First-principles data

r2SCAN ΔSCF gives a pair made of phosphorus incorporated on the nitrogen sublattice and fluorine at an interstitial site (P(N)–F(i)) in GaN (charge +1, atom: P with 1 F at 1.68 Å and 3 Ga at 2.20 to 2.22 Å, part of the defect) (remark: such values missed their lab check, which had only other elements) a P 2p XPS chemical shift vs. P on the Ga site (q = +2) of -3.73 eV, an initial-state contribution to the P 2p core-level shift relative to substitutional P on the Ga site in charge state +2 of -3.41 eV and a core-hole screening contribution to the P 2p binding-energy shift with respect to substitutional P_Ga with charge +2 of -0.32 eV.
r2SCAN ΔSCF gives a pair made of phosphorus incorporated on the carbon sublattice and a carbon vacancy (PC–VC) in 4H-SiC (4H polytype, charge +1, on the C site with 4 Si at 1.89 Å and the C site with 4 Si at 1.88 to 1.90 Å, atom: P with 4 Si at 2.15 to 2.25 Å, part of the defect) (remark: such values missed their lab check, which had only other elements) a P 2p XPS chemical shift vs. P on the Si site (q = +1) of -2.97 eV, an initial-state contribution to the P 2p core-level shift relative to substitutional P on the Si site in charge state +1 of -2.75 eV and a core-hole screening contribution to the P 2p binding-energy shift with respect to substitutional P_Si with charge +1 of -0.22 eV.